ThAg2 (11-20) in #191, 9.6 Å thick layer | PET-MAD-S 1.6 (machine-learned potential) | surface energy: 1.30 J/m²
Al2PAs in R3m, S substituting for As, under +1.2% of biaxial strain in the (0001) plane ({111} on the underlying cubic axes), 1 in 7 | DFT-LDA (remark: doubtful: it includes the strain energy of another functional's geometry) | substitution energy: -0.14 eV
In2GaAl2Sb5 in #8, neutral Sb-site vacancy (next to 1 Al and 3 Ga), 30-atom supercell | DFT-LDA (remark: doubtful) | net spin moment of the cell: 0.000 μB | largest spin moment on one atom: 0.000 μB
Ge3C (11-20) in #160, 7.2 Å thick layer | DFT (PBE) | density of states within about 0.2 eV of the Fermi level: 0.232 states/eV per atom